Calculated properties

NaF3 (R-3m), (11-20) surface, 7.4 Å film; vdW-DF2; ionization potential: 8.48 eV
Ni2Se3(10-11) (R-3c, rhombohedral), film thickness 10.0 Å; PBEsol; surface energy: 0.67 J/m2